DFT results

Task: estimate the RPBE result for Cu segregated to the coincidence interface between Ir(111) and TiN(001) (one solute atom per 1.02 nm², matched at 16:11 surface cells, rotated by 4.3°, TiN strained by 3.6% and 0.3%) (remark: not checked against measurements; an idealized interface, with no sites tried inside the TiN).
Answer: minimum segregation energy over all sites, relative to a substitutional site in bulk Ir (negative if bound) -0.39 eV

Q: What does DFT (r2SCAN) give for Co at the Σ9 (114)[1-10] symmetric tilt grain boundary in fcc Ir (substituting for Ir 3.0 Å from the boundary plane, one solute atom per 1.25 nm²) (remark: this method missed its lab check)?
A: The energy change on moving the solute from a substitutional site in bulk Ir to the segregation site is -0.22 eV.